DFT results

crystal, case, theory, remark, result
TiN(001)/m-HfO2(010)/TiN(001) stack with 3.7 extra O atoms per nm², "N vacancy (in the electrode's outer plane; nearest its centre are Ti at 2.1 Å, Ti at 2.2 Å and Ti at 2.3 Å) in a stack", PBEsol on r²SCAN geometries, atoms' shifts narrowly missed their lab check; one small model of the interface, "defect-induced initial-state N 1s binding-energy shift for one atom 2.9 Å from the defect center (3rd highest value among 3 site types at that distance) -0.09 eV; initial-state N 1s binding-energy shift caused by the defect (mean over 3 atoms 2.9 Å from the defect's centre, the 2nd highest in value of 3 sorts there) 0.02 eV; defect-induced chemical shift of the nitrogen 1s binding energy (initial state, one atom, highest value among 3 environments at 2.9 Å from the defect centre) 0.10 eV; initial-state N 1s BE shift due to the defect for the atom with the lower of 2 distinct values 3.0 Å from its center 0.01 eV; change in N 1s binding energy on introducing the defect (initial-state model, single atom, higher in value of 2 kinds of site 3.0 Å from the defect centre) 0.15 eV; initial-state O 1s BE shift due to the defect for the atom with the lower of 2 distinct values 3.1 Å from its center 0.03 eV"
a-HfO2/a-SiO2 between TiN(001) electrodes with 1.7 extra O atoms per nm², "interstitial N (2.1 Å into the amorphous HfO2 from the electrode's outer plane; nearest its centre are N at 0.0 Å, Ti at 1.9 Å and Hf at 2.1 Å) in a stack", PBEsol on r²SCAN geometries, atoms' shifts narrowly missed their lab check; one small model of the interface; includes a wider rearrangement of the stack, "change in N 1s binding energy on introducing the defect (initial-state model, single atom, higher in value of 2 kinds of site 2.9 Å from the defect centre) -0.18 eV; defect-induced Hf 4f BE shift in the initial-state approximation (one atom, 2.9 Å from the defect center) -0.29 eV; defect-induced O 1s BE shift in the initial-state approximation (one atom, 3.0 Å from the defect center) -0.30 eV; initial-state O 1s BE shift due to the defect for the atom with the lower of 2 distinct values 3.1 Å from its center -0.27 eV; change in O 1s binding energy on introducing the defect (initial-state model, single atom, higher in value of 2 kinds of site 3.1 Å from the defect centre) -0.13 eV; initial-state contribution to the defect-induced N 1s binding-energy shift ΔEB, averaged over 2 atoms at a distance of 3.2 Å from the defect center -0.14 eV"
Al0.25Ga0.75N capped with Si3N4 on its polar surfaces, "Si dangling bond (backed by three N) (charge -1; 1.0 Å into the amorphous Si3N4 from the interface at the N face (000-1) of Al0.25Ga0.75N; nearest its centre are Si at 0.0 Å, N at 1.9 Å and N at 1.9 Å) in a stack", PBEsol on HSE06 geometries, atoms' shifts narrowly missed their lab check; one small model of the interface, "initial-state N 1s BE shift due to the defect for the atom with the lower of 2 distinct values 3.5 Å from its center -0.41 eV; change in N 1s binding energy on introducing the defect (initial-state model, single atom, higher in value of 2 kinds of site 3.5 Å from the defect centre) -0.33 eV; defect-induced Si 2p BE shift in the initial-state approximation (one atom, 3.5 Å from the defect center) -0.29 eV"
epitaxial Al0.25Ga0.75N constrained to the in-plane lattice of its GaN(0001) substrate, "interstitial H (charge +1; 5.4 Å into the GaN from the interface at the N face (000-1) of GaN; nearest its centre are H at 0.0 Å, N at 1.0 Å and Ga at 2.0 Å) in a stack", PBEsol on HSE06 geometries, atoms' shifts narrowly missed their lab check; one small model of the interface; the alloy is an ordered stand-in, "initial-state contribution to the defect-induced N 1s binding-energy shift ΔEB, averaged over 4 atoms at a distance of 3.3 Å from the defect center 0.32 eV; initial-state contribution to the defect-induced Ga 2p binding-energy shift ΔEB, averaged over 2 atoms at a distance of 3.4 Å from the defect center 0.33 eV"
GaN capped with SiO2 on its polar surfaces, "interstitial H (charge +1; 4.7 Å into the GaN from the interface at the Ga face (0001) of GaN; nearest its centre are H at 0.0 Å, N at 1.0 Å and Ga at 2.0 Å) in a stack", PBEsol on HSE06 geometries, atoms' shifts narrowly missed their lab check; one small model of the interface, "defect-induced N 1s BE shift in the initial-state approximation (one atom, 3.2 Å from the defect center) 0.31 eV; defect-induced Ga 2p BE shift in the initial-state approximation (one atom, 3.3 Å from the defect center) 0.32 eV; defect-induced N 1s BE shift in the initial-state approximation (one atom, 3.4 Å from the defect center) 0.32 eV; defect-induced Ga 2p BE shift in the initial-state approximation (one atom, 3.6 Å from the defect center) 0.31 eV"
SiO2/Si3N4, "N vacancy (charge -1; 5.8 Å into the amorphous Si3N4 from the interface; nearest its centre are Si at 1.1 Å, Si at 1.7 Å and Si at 1.8 Å) in a stack", PBEsol on HSE06 geometries, atoms' shifts narrowly missed their lab check; one small model of the interface, "defect-induced N 1s BE shift in the initial-state approximation (one atom, 3.2 Å from the defect center) -0.67 eV; initial-state N 1s BE shift due to the defect for the atom with the lower of 2 distinct values 3.4 Å from its center -0.80 eV; change in N 1s binding energy on introducing the defect (initial-state model, single atom, higher in value of 2 kinds of site 3.4 Å from the defect centre) -0.41 eV; defect-induced Si 2p BE shift in the initial-state approximation (one atom, 3.4 Å from the defect center) -0.50 eV; defect-induced N 1s BE shift in the initial-state approximation (one atom, 3.5 Å from the defect center) -2.43 eV"
TiN(001)/m-ZrO2(010)/TiN(001) stack with 5.5 extra O atoms per nm², "O vacancy (2.0 Å into the monoclinic ZrO2(010) from the electrode's outer plane; nearest its centre are O at 1.1 Å, Ti at 2.0 Å and O at 2.1 Å) in a stack", PBEsol on r²SCAN geometries, atoms' shifts narrowly missed their lab check; one small model of the interface; includes a wider rearrangement of the stack; atoms move off their sites; the defect has rebonded away from its first site, "defect-induced N 1s BE shift in the initial-state approximation (one atom, 2.5 Å from the defect center) 0.05 eV; defect-induced Zr 3d BE shift in the initial-state approximation (one atom, 2.6 Å from the defect center) -0.19 eV; defect-induced N 1s BE shift in the initial-state approximation (one atom, 3.1 Å from the defect center) 0.09 eV; defect-induced O 1s BE shift in the initial-state approximation (one atom, 3.1 Å from the defect center) -0.13 eV; defect-induced Ti 2p BE shift in the initial-state approximation (one atom, 3.1 Å from the defect center) -0.03 eV; defect-induced Ti 2p BE shift in the initial-state approximation (one atom, 3.2 Å from the defect center) 0.02 eV"
"SiO2 (nitrided) on SiC (4H polytype, polar planes)", "O vacancy (charge 0; 3.0 Å into the amorphous SiO2 from the interface at the Si face (0001) of 4H-SiC; nearest its centre are Si at 1.4 Å, Si at 1.5 Å and O at 1.9 Å) in a stack", PBEsol on HSE06 geometries, atoms' shifts narrowly missed their lab check; one small model of the interface, "defect-induced N 1s BE shift in the initial-state approximation (one atom, 2.6 Å from the defect center) -0.03 eV; initial-state contribution to the defect-induced N 1s binding-energy shift ΔEB, averaged over 2 atoms at a distance of 2.7 Å from the defect center -0.15 eV; initial-state Si 2p BE shift due to the defect for the atom with the lower of 2 distinct values 2.7 Å from its center -0.08 eV; change in Si 2p binding energy on introducing the defect (initial-state model, single atom, higher in value of 2 kinds of site 2.7 Å from the defect centre) -0.01 eV; defect-induced O 1s BE shift in the initial-state approximation (one atom, 2.7 Å from the defect center) 0.14 eV; defect-induced Si 2p BE shift in the initial-state approximation (one atom, 2.9 Å from the defect center) -0.10 eV"
Si3N4-on-silicon system with (001) substrate orientation, "N dangling bond (backed by two Si) (charge +1; 0.7 Å into the Si from the interface; nearest its centre are N at 0.0 Å, Si at 1.7 Å and Si at 1.8 Å) in a stack", PBEsol on HSE06 geometries, atoms' shifts narrowly missed their lab check; one small model of the interface, "defect-induced N 1s BE shift in the initial-state approximation (one atom, 3.8 Å from the defect center) 0.09 eV; defect-induced N 1s BE shift in the initial-state approximation (one atom, 3.9 Å from the defect center) 0.29 eV; defect-induced Si 2p BE shift in the initial-state approximation (one atom, 4.0 Å from the defect center) 0.25 eV"
Si4O5N2-on-silicon system with (001) substrate orientation, "interstitial H (charge +1; 4.9 Å into the amorphous Si4O5N2 from the interface; nearest its centre are H at 0.0 Å, N at 1.0 Å and O at 2.0 Å) in a stack", PBEsol on HSE06 geometries, atoms' shifts narrowly missed their lab check; one small model of the interface, "defect-induced N 1s BE shift in the initial-state approximation (one atom, 1.0 Å from the defect center) 2.93 eV; defect-induced O 1s BE shift in the initial-state approximation (one atom, 2.0 Å from the defect center) 1.06 eV; defect-induced O 1s BE shift in the initial-state approximation (one atom, 2.1 Å from the defect center) 1.05 eV; defect-induced initial-state Si 2p binding-energy shift for one atom 2.2 Å from the defect center (3rd highest value among 3 site types at that distance) 1.20 eV; initial-state ΔBE(Si 2p) due to the defect (single atom, 2nd highest ΔBE of 3 site types 2.2 Å from defect center) 1.34 eV; defect-induced chemical shift of the silicon 2p binding energy (initial state, one atom, highest value among 3 environments at 2.2 Å from the defect centre) 1.40 eV"